compound; symmetry; system; theory; remark; net magnetic moment μ [μ_B/atom]
Y₃Ni₂MnAl₃; P6̄2m; -; DFT-r2SCAN; -; 0.40
MnCr₆Al₆; Immm; -; SCAN; doubtful; 0.30
YTiF6; Fm-3m; +1% biaxial strain in the (110) plane, other dimensions held; DFT-PBEsol; -; 0.12
VAu; Pm3̄m; -; MS2; -; 1.18
Cu₂NiSnO₄; P2/m; spins up-down-up-down; HSEsol; -; 0.00
La₄MoSbSe₂; P2/m; -; AM05; -; 0.12
Mn₃Co₂Pt₃Ni₄; P2/m; -; vdW-DF2; -; 1.32
FePt2Pd; Pmmm; -; rVV10; -; 0.96